First-principles data

We ran r2SCAN on r2SCAN+rVV10 geometries on a surface Mo atom (bonded to 10 Mo, and to S of the adsorbate; level with the adsorbate-free surface's top heavy atom; one of 4 alike) beside adsorbed atomic S on uncovered (110) face of molybdenum (coverage 0.89 × 10¹⁴ cm⁻²) and found that its Bader effective charge of molybdenum in the ground state is 0.17 e, its Bader atomic charge q(Mo) in the core-hole final state, hole charge counted is -0.28 e and its spread of initial-state Mo 3d5/2 binding-energy shifts over like sites (maximum minus minimum) is 0.05 eV.